Computed values

surface obtained by adding 8.4 H atoms per nm² to the bare (100) face of TiN, recoil ejection of NH3 from the surface, one run with NH<sub>3</sub> recoiling as a unit at an initial 1.492 eV along the outward normal, bound to the surface by 1 N–Ti bond, its N starting 0.65 Å below the uppermost atom, 0.71 nm² supercell at 0 K
functional: r²SCAN molecular dynamics
remark: may be off, as the trajectory didn't conserve energy well
magnetic moment within the NH3's atomic spheres (at 13.3 fs): 0.00 μB
magnetic moment within the NH3's atomic spheres (at 29.8 fs): 0.00 μB
magnetic moment within the NH3's atomic spheres (at 52.3 fs): 0.00 μB
magnetic moment within the NH3's atomic spheres (at 79.3 fs): 0.00 μB
magnetic moment within the NH3's atomic spheres (at 112.3 fs): 0.00 μB